Simulation summary

DFT (PBEsol) predicts that WSnS<sub>3</sub>Se (Imm2) has an incompressibility of 34 GPa.
PET-OMat-S (machine-learned potential) predicts that Ti<sub>5</sub>In<sub>2</sub>Bi (I4/mmm) has an incompressibility of 99 GPa.
MACE-MPA-0 (machine-learned potential) gives CaMgGa<sub>3</sub> (I-4m2) an incompressibility of 42 GPa.
PET-OMat-S (machine-learned potential) predicts that FeCo2NiPd (P-1) has an incompressibility of 156 GPa.